formula & case & method & remark & result \\
\hline
otherwise hydrogen-terminated Si(110) surface & band of the antisymmetric stretch of H bonded to two Si (one mode per cell) at the reacting site after the step SiH2CH3* → SiH* + CH4(g) (at two bonded surface atoms (Si-SiH2CH3 and Si-H)), computational cell 1.3 nm² in area & DFT-PBEsol & the product may have lower forms & harmonic vibrational wavenumber ν̃ 1555 cm^-1 \\
interstitial H in amorphous InGaZnO4 (cooled at 3 K/ps) & 168-atom sample no. 6 & DFT-HSE06 & a learned potential made the glass; the activation energy is too high, to judge by measurements & migration energy for long-range transport measured from the global-minimum site, charge state +1 1.61 eV \\